Calculated properties

Crystal & Case & Theory & Remark & Result \\
\hline
CaF2-type cobalt disilicide & Ni dopant on a Co site & RPBE & not checked against measurements & Ω$_{rel}$ 0.9 Å³; slope of the defect formation energy versus biaxial strain in the (001) plane (tensile positive) -7 meV/%; strain derivative of the defect formation energy under uniaxial tension along [100] -2 meV/% \\
β-gallia & Ni dopant on a Ga site, most stable geometry for each charge state & DD-r²SCAN & not checked against measurements & relaxation volume of the defect with charge -1, electron chemical potential at the VBM 2.7 Å³; relaxation volume ΔV$_{rel}$ of the -1 charge state, Fermi energy at the conduction band edge -4.5 Å³ \\